Within MACE-MPA-0 (machine-learned potential), Au2Ag3 in Immm is found to have a bulk elastic modulus of 98 GPa.
TiTa6Nb2 in P-3m1 was studied in MACE-MPA-0 (machine-learned potential), where its bulk elastic modulus equals 172 GPa.